Simulation summary

Within r²SCAN molecular dynamics, one impact of a neutral 14.3 eV Xe atom on clean Pt(111) surface (polar angle of incidence 45°, impact parameters of 1.63 Å and 1.95 Å with respect to two first-layer Pt atoms, surface temperature 0 K, depth counted downward from the top host atom) (remark: one trajectory, not a mean) is found to have a projectile nearest-neighbour distance after 1.3 fs of 4.43 Å, a projectile nearest-neighbour distance after 16.5 fs of 3.92 Å, a projectile nearest-neighbour distance after 30.6 fs of 3.50 Å, a projectile nearest-neighbour distance after 44.7 fs of 3.16 Å, a projectile nearest-neighbour distance after 59 fs of 2.93 Å and a projectile nearest-neighbour distance after 73.5 fs of 2.54 Å.

One impact of a neutral 50 eV Ar atom on Si(100)-(2×1) with Cl-saturated dimers (1 Cl on each dimer Si) (incident at 75° from the normal, on a line that passes 0.97 Å from Cl 1.9 Å above the top and 0.70 Å from Cl 1.9 Å above the top, slab at 0 K, depths below the host's highest atom, negative above it) was studied in r²SCAN molecular dynamics (remark: one trajectory, not a mean), where its projectile nearest-neighbour distance after 118.4 fs equals 4.08 Å.

One impact of a neutral 25 eV He atom on clean W(100) surface (incidence along the surface normal, impact parameter 0.42 Å with respect to first-layer W and 1.76 Å with respect to W at 1.5 Å depth, surface temperature 0 K, depth counted downward from the top host atom) was studied in r²SCAN molecular dynamics (remark: one trajectory, not a mean), where its projectile nearest-neighbour distance after 13 fs equals 1.93 Å, its projectile nearest-neighbour distance after 15 fs equals 2.01 Å, its projectile nearest-neighbour distance after 16.9 fs equals 2.28 Å, its projectile nearest-neighbour distance after 20.8 fs equals 3.17 Å and its projectile nearest-neighbour distance after 22.7 fs equals 3.71 Å.

Within r²SCAN molecular dynamics, one impact of a neutral 36 eV Ar atom on (0001) surface of graphite (normal incidence, impact parameters 0.08 and 1.36 Å to two top-layer C atoms, slab at 0 K, depth measured from the topmost host atom, positive inward) (remark: one trajectory, not a mean) is found to have a projectile nearest-neighbour distance after 1 fs of 3.42 Å, a projectile nearest-neighbour distance after 5.9 fs of 2.77 Å, a projectile nearest-neighbour distance after 10.9 fs of 2.14 Å, a projectile nearest-neighbour distance after 16.2 fs of 1.59 Å, a projectile nearest-neighbour distance after 21.7 fs of 1.37 Å and a projectile nearest-neighbour distance after 24.6 fs of 1.47 Å.